Computed values

* short-circuited W(110)/Hf$_{0.5}$Zr$_{0.5}$O$_{2}$(001)/W(110) capacitor with a polar Pca2_1 film, 8 cation layers thick, ordered alloy, bcc W strained to match the film, abrupt single-domain model, polarization referenced to cubic fluorite, top interface with all outermost cations replaced by Al and 1/2 O removed per outermost cation, polarization pointing toward that interface: LDA on r2SCAN+rVV10 geometries (remark: not checked against measurements) out-of-plane electric field in the film (negative when opposite to the polarization) -0.8 MV/cm
* short-circuited Mo(110)/Hf$_{0.5}$Zr$_{0.5}$O$_{2}$(001)/Mo(110) capacitor with a polar Pca2_1 film, monodomain layer 8 cation planes thick, ordered cation sublattice, abrupt junctions, bcc Mo strained to be commensurate with the layer, P measured from cubic fluorite, O-rich upper interface (1/2 extra per outermost cation), polarized toward it: r2SCAN+rVV10 (remark: not checked against measurements) out-of-plane electric field in the film (negative when opposite to the polarization) -0.5 MV/cm
* a shorted capacitor of wurtzite Al0.67Sc0.33N (0001) between Pt(110) electrodes, 8 cation planes thick, ordered alloy with zigzag chains of the rarer cation, fcc Pt strained to fit the film, abrupt single-domain model: TASK on r2SCAN+rVV10 geometries (remark: not checked against measurements; the electrode is strained by up to 6.5%) out-of-plane electric field in the film (negative when opposite to the polarization) -1.1 MV/cm
* tetragonal (P4mm) PbTiO$_{3}$(001) sandwiched between RuO$_{2}$-terminated SrRuO$_{3}$(001) electrodes under short-circuit conditions, t$_{FE}$ = 17 cation layers, PbO-terminated, film strain ε$_{xx}$ = ε$_{yy}$ = -2%, cubic perovskite SrRuO$_{3}$ strained to the FE lattice, sharp interfaces, single domain: r2SCAN+rVV10 (remark: not checked against measurements; sensitive to spin; carriers spilled into the film in r2SCAN+rVV10, so barriers and fields reflect a pinned band edge, not the interface) out-of-plane electric field in the film (negative when opposite to the polarization) -5.4 MV/cm
* short-circuited Ru(0001)/ZrO$_{2}$(111)/Ru(0001) capacitor with a polar Pca2_1 film, 6 cation layers thick, hcp Ru strained to match the film, abrupt interfaces, single domain, polarization relative to cubic fluorite: LDA on r2SCAN+rVV10 geometries (remark: not checked against measurements) out-of-plane electric field in the film (negative when opposite to the polarization) 1.3 MV/cm
* slab of Pca2_1 HfO$_{2}$(111) in contact on both sides with the (111) surface of short-circuited copper electrodes, single-domain slab with 6 cation planes, fcc copper strained to fit it, atomically abrupt interfaces, polarization measured from the cubic fluorite structure: PBEsol on r2SCAN+rVV10 geometries (remark: not checked against measurements; the electrode is strained by up to 6.2%; an electrode reconstructed) out-of-plane electric field in the film (negative when opposite to the polarization) -1.1 MV/cm
* short-circuited Ru(0001)/Hf$_{0.5}$Zr$_{0.5}$O$_{2}$(111)/Ru(0001) capacitor with a polar Pca2_1 film, 8 cation monolayers, chemically ordered, hcp Ru epitaxially strained to the ferroelectric, atomically sharp interfaces, monodomain, P referenced to the Fm-3m fluorite phase: LDA on r2SCAN+rVV10 geometries (remark: not checked against measurements) out-of-plane electric field in the film (negative when opposite to the polarization) 1.0 MV/cm
* (0001)-oriented wurtzite Al$_{0.67}$Sc$_{0.33}$N between short-circuited nitrogen-terminated TiN(111) electrodes, t$_{FE}$ = 8 cation layers, ordered alloy (minority-cation zigzag chains), B1-TiN strained to match the FE, single domain, abrupt electrode/FE interfaces: TASK on r2SCAN+rVV10 geometries (remark: not checked against measurements; the electrode is strained by up to 5.6%) out-of-plane electric field in the film (negative when opposite to the polarization) 0.4 MV/cm